compound	space group	theory	remark	formation energy [eV/atom]
Y6FeAs2	P-62m	r²SCAN	doubtful	-0.73
tetragonal CsVSb	P4/nmm, #129	GGA-PBEsol	-	-0.08
Sc2Fe7	C2/m	GGA-PBEsol	-	-0.15
La2TaNbO8	C2	GGA-PBEsol	-	-3.27
monoclinic Sr₂CoIn₂O₆	C2/m, #12	WC	doubtful: it includes the strain energy of another functional's geometry	-1.57
hexagonal La₂PtAs₂	P6₃/mmc, #194	GGA-PBEsol	-	-1.40
monoclinic Cs₂N₂F	C2/m, #12	AM05	-	-1.38
rhombohedral NaSc₂BiO₆	R3, #146	HSE	-	-2.41